DFT results

At the r²SCAN+rVV10 with HSE06 band edges level, HgCdO2(100) with a MgCN2(01-12) overlayer shows a VBO (MgCN2 relative to HgCdO2) of 0.438 eV and a CBO (MgCN2 relative to HgCdO2) of 3.61 eV. At the r²SCAN+rVV10 with HSE06 band edges level, B6O(01-12) with a CaO(100) overlayer shows a VBO (CaO relative to B6O) of -1.71 eV and a CBO (CaO relative to B6O) of 0.794 eV. According to r²SCAN+rVV10 with HSE06 band edges, K2SO4(100) with a WSe2(0001) overlayer has a VBO (WSe2 relative to K2SO4) of 1.40 eV and a CBO (WSe2 relative to K2SO4) of -4.77 eV. According to r²SCAN+rVV10 with HSE06 band edges, MoSe2(0001) with a ZrS2(0001) overlayer has a VBO (ZrS2 relative to MoSe2) of -1.45 eV and a CBO (ZrS2 relative to MoSe2) of -1.18 eV.